Simulation summary

Al3Cu2 (space group P-3m1, #164), Sn dopant on an Al site (11-fold site), Sn doping level: 11.1% / RPBE / D(E) averaged from about 0.4 eV below to about 0.4 eV above EF 0.330 states/eV per atom
Mg2Na4SSe3 (space group Fmm2, #42) / PBEsol+D3(BJ) / computed energy band gap 2.51 eV